Simulation summary

SrBeSiO4 in P4_122
functional: r²SCAN
incompressibility: 126 GPa

Ta3AlC2 in P6_3/mmc
functional: r²SCAN
incompressibility: 238 GPa

La3Ta2N6 in I4/mmm
functional: r²SCAN
incompressibility: 172 GPa